Fm-3m Ag(111) on P63/mmc TiSe(10-10); r2SCAN+rVV10; interface separation energy 1.02 J m-2; shortest distance across the interface 2.64 Å; contact potential 0.661 eV
Nb2Se3(10-1) [P21/m] on top of HfO2(010) [Pbca], fit 2; r2SCAN+rVV10 (remark: this method failed a lab check: work of separation); interface separation energy 0.427 J m-2
PbTiO3(110) [Pm-3m] on top of In6S7(100) [P21/m]; r2SCAN+rVV10; interface separation energy 0.965 J m-2; shortest distance across the interface 2.08 Å; interfacial dipole 0.256 eV
Pt(100) [Fm-3m] on top of BiOBr(001) [P4/nmm]; r2SCAN+rVV10 (remark: this method failed a lab check: work of separation); interface separation energy 0.687 J m-2
Ti2AlC(0001) [P63/mmc] on top of ZrMo2(111) [Fd-3m], fit 3; r2SCAN+rVV10; interface separation energy 4.90 J m-2; shortest distance across the interface 2.61 Å; contact potential 0.0699 eV
Pd(111) [Fm-3m] on top of K2Se3(110) [Cmc21], fit 2; r2SCAN+rVV10 (remark: this method failed a lab check: work of separation); interface separation energy 1.70 J m-2
Cu2SiS3(010) [Cc] on top of Cs2TeCl6(110) [Fm-3m]; r2SCAN+rVV10; interface separation energy 0.300 J m-2; shortest distance across the interface 2.25 Å; interfacial dipole 1.29 eV
CdZnTe2(100) [P-4m2] [zincblende (110)] on top of SrCN2(01-12) [R-3m]; r2SCAN+rVV10; interface separation energy 0.395 J m-2; shortest distance across the interface 2.03 Å; interfacial dipole 1.17 eV
Re(0001) on TiO2(001) (anatase structure); r2SCAN+rVV10 (remark: this method failed a lab check: a work of adhesion's change between two substrates); work of interfacial separation per unit area 1.71 J m-2; work of adhesion W_ad (at most 2γ_metal) 1.71 J m-2; Young contact angle θ_Y 118 degrees
Pd(100) [Fm-3m] on top of PaAs2(001) [P4/nmm]; r2SCAN+rVV10; interface separation energy 3.80 J m-2; shortest distance across the interface 2.61 Å; contact potential 0.558 eV
WN(10-10) [P-6m2] on top of Sb2Se3(100) [Pnma]; r2SCAN+rVV10 (remark: this method failed a lab check: work of separation); interface separation energy 0.334 J m-2
Cu2CdGeTe4(103) [I-42m] on top of MoS2(0001) [P63/mmc]; r2SCAN+rVV10; interface separation energy 0.252 J m-2; shortest distance across the interface 2.28 Å; interfacial dipole 0.114 eV